First-principles data

compound; symmetry; case; method; remark; result
product complex of the gas-phase protolysis MnCp2 + HCl → MnCpCl + CpH; -; sextet; ωB97X-D3(BJ); a ground state's spin is unsure; entropy minus the summed entropies of the isolated reactants, all at 1 bar and 298 K -123.5 J/(mol K)
tetragonal SrTiO3; I4/mcm; Rh on Ti's site, net spin 3 μB at charge +2 and 2 μB at charge +1; HSE06 + one-dimensional multiphonon theory; "depends on the cell's size; may include a distortion of the host itself; such values missed their lab check badly, and real capture can be far faster"; "direct nonradiative multiphonon hole capture cross section at T = 300 K, initial charge state +1 1.1e-15 cm²; direct nonradiative multiphonon hole capture cross section at T = 150 K, initial charge state +1 1.4e-15 cm²; direct nonradiative multiphonon hole capture cross section at T = 450 K, initial charge state +1 8.8e-16 cm²; C_p (300 K, direct multiphonon capture, defect charge q = +1 before capture) 7.1e-09 cm³/s; E_a(σ_p) near 300 K, q = +1 before capture -0.01 eV"